MAX-phase CGaMo2 (cell and coordinates from the r²SCAN meta-GGA) was studied in r²SCAN + spin-orbit coupling, where its product ρλ of resistivity and mean free path (constant mean free path, along a) equals 7.67 ×10⁻¹⁶ Ω m², its product ρλ of resistivity and mean free path (constant mean free path, along c) equals 17.9 ×10⁻¹⁶ Ω m² and its product ρλ of resistivity and mean free path (constant mean free path, from the conductivity's mean over directions) equals 9.48 ×10⁻¹⁶ Ω m².
A Zn atom (bonded to 4 O at 1.91 to 1.99 Å) in indium zinc oxide (amorphous, 1 In per 1 Zn) (quenched sample no. 4, free of defects) was studied in LAK on r²SCAN geometries (remark: such values missed their lab check; a learned potential made the glass; the sign means little, as η is near 1), where its quadrupole coupling C_Q of ⁶⁷Zn equals 11.1 MHz.
Within HISS, substitutional osmium in Ge (net magnetization 0 μB (q = 0), 1 μB (q = -1)) (remark: such barriers missed their lab check, and real ones can be far lower) is found to have a Marcus capture barrier (electron capture at charge 0) of 0.00 eV and a Marcus capture barrier (hole capture at charge -1) of 1.24 eV.
Within PBE0-D3(BJ)//ωB97X-D3(BJ), gaseous OsS2⁺ (doublet, cation of: osmium disulfide) is found to have an electronic energy of the quartet relative to the doublet of 0.14 eV.
the gas-phase ion-pair formation e⁻ + AsH2(iPr) → AsH2⁻ + iPr⁺ + e⁻ was studied in CCSD(T)//ωB97X-D3(BJ) (remark: not checked against measurements), where its thermochemical threshold energy at 0 K equals 8.65 eV.
Within r2SCAN, Cu3Au-type HfIr3 (remark: not checked against measurements) is found to have a Fermi surface area summed over both spins of 36.2 Å⁻², a mean Fermi velocity of 6.28 ×10⁵ m/s and a density of states at the Fermi level of 0.667 states/(eV atom).
Within r²SCAN+rVV10, the (100) 180° DW in the tetragonal phase of KNbO3 (-3% biaxial strain, ⊥ Ps) (remark: not checked against measurements; the path didn't fully converge) is found to have a barrier for the whole wall to move one step of 327.8 mJ/m².
Within ωB97M-V/SMD//B3LYP-D4, Y–O bond cleavage in YF2(H2O)-OY(OH)2(H2O) (a cluster model of Y2O3) by HF in aqueous solution (explicit solvation by 3 further H2O, 1 mol dm⁻³ etchant, mechanism in which the metal first coordinates the new ligand) (remark: this method missed its lab check; includes the metal's uptake of water; the metal may hold too few waters; forms with a further bridge, which can be much lower, were left out) is found to have an electronic energy of the reactant complex relative to the separated reactants of -183.8 kJ/mol, an electronic energy of the first transition state relative to the separated reactants (Y-F forms) of -168.2 kJ/mol, an electronic energy of the first intermediate relative to the separated reactants (with the bond whole and a new group other than water on the metal) of -200.8 kJ/mol, an electronic energy of the second transition state relative to the separated reactants (2 H transfers) of -151.0 kJ/mol, an electronic energy of the second intermediate relative to the separated reactants (with the bond whole and a new group other than water on the metal) of -164.3 kJ/mol and an electronic energy of the third transition state relative to the separated reactants (Y-O breaks) of -151.0 kJ/mol.
Within RPBE on rescaled r²SCAN geometries, Mo3Si in Pm-3n (remark: not checked against measurements) is found to have a bulk ballistic conductance per area at 300 K (along [10-1]) of 0.764 ×10¹⁵ S/m².
An O atom (neighbours Zn at 1.90 Å (which has 4 O), Zn at 1.92 Å (3 O), Zn at 2.13 Å (5 O), Zn at 2.16 Å (5 O); 3.42 Å from the defect) at an O vacancy (charge +1; the missing O was bonded to 1 In and 3 Zn; nearest metals Zn at 1.8 Å, Zn at 2.0 Å, Zn at 2.4 Å, In at 2.6 Å and Zn at 3.1 Å) in indium zinc oxide (amorphous, 1 In per 3 Zn) was studied in r2SCAN (remark: not checked against measurements; a learned potential made the glass; it may ionize in a larger cell; this form is never the stable one in HSE06), where its isotropic ¹⁷O hyperfine coupling equals -19.6 MHz, its principal ¹⁷O hyperfine value (smallest in size) equals -12.9 MHz, its principal ¹⁷O hyperfine value (middle in size) equals -13.0 MHz and its principal ¹⁷O hyperfine value (largest in size) equals -33.0 MHz.
Within ωB97M-V/C-PCM//B3LYP-D4, Si(OSiH3)2(OH)–CH3 + H3O⁺(aq) (Si–C acid hydrolysis, low-k OSG cluster model) (extra explicit H2O: 3, etchant: 1 mol/L, mechanism: dissociative) (remark: this method missed its lab check; in ωB97M-V/SMD it lies below a neighboring minimum, so is no barrier from that side; probably too high, as the hydronium must stay beside the bond) is found to have a Gibbs energy of the second transition state relative to the separated reactants (Si-C forms and H transfer, 25 °C) of 178.0 kJ/mol.
An In atom (neighbours O at 2.09, 2.13, 2.20, 2.30 and 2.48 Å; H at 1.84 Å; nearest metal In at 3.18 Å; 1.84 Å from the defect) at an O vacancy holding one H (charge +1; as H on metal; the missing O was bonded to 4 In; nearest metals In at 2.1 Å, In at 2.2 Å, In at 2.6 Å, In at 3.0 Å and In at 3.5 Å) in indium zinc oxide (amorphous, 2 In per 1 Zn) was studied in r²SCAN ΔSCF (remark: not checked against measurements; a learned potential made the glass; without the cell's charged background, about 0.2 eV higher per unit of positive charge), where its core-level In 3d binding-energy shift (relative to its element's mean in the defect-free film) equals 0.04 eV.
a regular Si-Si bond near the interface of SiO2 on Si(001) (model 3) (1.6 Å into the Si from interface 1, at a site bonded to 1 O + 3 Si) was studied in HSE06 (remark: one site in one model; this method missed its lab check), where its isotropic Si-29 hyperfine coupling of the atom with the most spin (charge state +1) equals -271.7 MHz.
Within rev-vdW-DF2, the dissociation of adsorbed CH3CCH2 into adsorbed CH2CCH2 and H on the Ni/Si-terminated NiSi(111) surface (remark: this method missed its lab check) is found to have an activation barrier from the adsorbed reactant of 1.58 eV.
hcp-Ru STGB (10-13)[1-210] with Al solute (solute concentration at the boundary of 1 atom/0.67 nm²) was studied in r2SCAN (remark: this method missed its lab check), where its segregation energy from a substitutional site in bulk Ru (negative if bound) (most stable site) equals -0.51 eV.
CH3CCH/Mo(111) was studied in RPBE//rev-vdW-DF2 (remark: the same calculation in rev-vdW-DF2 missed its lab check), where its adsorption energy (negative if bound) equals -2.04 eV and its formation energy (against CH4(g) and H2(g)) equals 2.93 eV.
An interstitial lithium atom in monoclinic HfO2 in P2_1/c, no. 14 (q = +1) was studied in r2SCAN (remark: such values missed their lab check, which had only other elements; the frozen core may make Hf's shifts 10 to 20% too large), where its initial-state Hf 4f binding-energy shift from the perfect crystal (one atom 2.4 Å from the defect's centre) equals 0.20 eV, its initial-state Hf 4f binding-energy shift from the perfect crystal (one atom 2.6 Å from the defect's centre) equals 0.27 eV, its initial-state Hf 4f binding-energy shift from the perfect crystal (one atom 2.8 Å from the defect's centre) equals 0.20 eV, its initial-state Hf 4f binding-energy shift from the perfect crystal (one atom 2.9 Å from the defect's centre) equals 0.28 eV, its initial-state Hf 4f binding-energy shift from the perfect crystal (one atom 3.0 Å from the defect's centre) equals 0.26 eV and its initial-state Hf 4f binding-energy shift from the perfect crystal (one atom 3.3 Å from the defect's centre) equals 0.19 eV.
an unsupported c-ZrO2(111) film (P-43m, 5 cation layers) (at -3% biaxial strain, bare, held to its symmetry) was studied in r²SCAN+rVV10 (remark: this method missed its lab check; keeps its phase only while its symmetry is held), where its change from the bulk in the spacing between cation layers 1 and 2 (counted from the polarization's positive face) equals -0.1 %, its change from the bulk in the spacing between cation layers 2 and 3 (counted from the polarization's positive face) equals -0.1 %, its change from the bulk in the spacing between cation layers 3 and 4 (counted from the polarization's positive face) equals -0.2 % and its change from the bulk in the spacing between cation layers 4 and 5 (counted from the polarization's positive face) equals -2.2 %.
the reaction CH3O* → CH3* + O* on Co(0001) was studied in optB88-vdW//rev-vdW-DF2 (remark: the same calculation in rev-vdW-DF2 missed its lab check), where its activation barrier from the adsorbed reactant equals 1.37 eV.
Within one-shot HSE06 on r²SCAN+rVV10 orbitals and geometries, a free-standing (001) film of 6 cation layers cut from anatase (I41/amd) TiO2 (bare) (remark: not checked against measurements; one-shot gaps come out too wide in this compound; the k-mesh can miss a band edge) is found to have an electron affinity (from the bulk band edge, mean of both faces) of 3.86 eV.
Within RPBE on rescaled PBEsol geometries, the open ledge with line direction [11-2] on the (111)-oriented surface of CoSi2 (CaF2 structure, single-trilayer step on unreconstructed (153) vicinal, complete Si/Co/Si terraces of width 5.6 Å, minimum-energy PBEsol edge termination at the center of the chemical potential window, 5-coordinate Si as its least coordinated site, 1 additional Si per edge repeat compared with bulk plus terraces) (remark: such dipoles came out smaller than the few measured ones) is found to have a step dipole moment per period (positive if it lowers the work function) of 0.260 D.
the gas-phase dissociation GeCl3(OH)⁻ → GeCl3 + OH⁻ was studied in ωB97M-V//ωB97X-D3(BJ) (remark: not checked against measurements), where its dissociation energy at 0 K equals 4.09 eV.
Within r2SCAN, a Zn atom (neighbours O at 1.92, 2.04, 2.08 and 2.11 Å; nearest metal Zn at 2.76 Å; 1.85 Å from the defect) at an O vacancy (charge +1; the missing O was bonded to 4 Zn; nearest metals Zn at 1.8 Å, Zn at 1.9 Å, Zn at 2.0 Å, Zn at 3.0 Å and Zn at 3.3 Å) in amorphous In-Ga-Zn oxide (In:Ga:Zn = 1:1:4) (remark: a learned potential made the glass; it may ionize in a larger cell; this form is never the stable one in HSE06) is found to have a net s spin on the atom (in its PAW sphere) of 0.006 electrons, a net p spin on the atom (in its PAW sphere) of 0.007 electrons and a net d spin on the atom (in its PAW sphere) of 0.010 electrons.
Within transition-state theory with Eckart tunneling on ωB97M-V//ωB97X-D3(BJ), the gas-phase oxidative addition Co(CH2CHCH2)(CO)2 + H2 → CoH2(CH2CHCH2)(CO)2 (remark: this method missed its lab check on rates; may be far slower at low pressure) is found to have a log10 of the reaction probability per collision (100 °C, high-pressure limit) of -7.5, a log10 of the reaction probability per collision (200 °C, high-pressure limit) of -6.7, a log10 of the reaction probability per collision (300 °C, high-pressure limit) of -6.1 and a log10 of the reaction probability per collision (400 °C, high-pressure limit) of -5.7.